crystal; space group; system; functional; remark; highest Γ-point phonon frequency [1/cm]
BeZn5SSe5; Pm; at 1.5 GPa; DFT-r2SCAN; without LO-TO splitting; 487
Co1 Ir1 Nb1; P6₃/mmc; P = 12 GPa; DFT-r2SCAN; without LO-TO splitting; 270
CNH₆F; R3m; (0001) plane strained biaxially by +0.5%; PBEsol+D3(BJ); without LO-TO splitting; 3013
Cd1 K2 O4 Zr1; I4̄; at the lattice parameters of K₂CdTiO₄; r2SCAN+D3(BJ)-ATM; without LO-TO splitting; 733
RbNbO3; R3m; -; DFT-r2SCAN; without LO-TO splitting; 609
Au2 La1 Zn2; I4/mmm; uniaxial strain ε = +1% along [001]; MACE-MPA-0 (machine-learned potential); without LO-TO splitting; 140
rhombohedral perovskite lanthanum aluminum oxide; -; (101̄0) plane strained biaxially by +1.6%; DFT-r2SCAN; without LO-TO splitting; 745
As2 Ga4 N1 Sb1; I4̄2m; -; DFT-HSE06; without LO-TO splitting; 536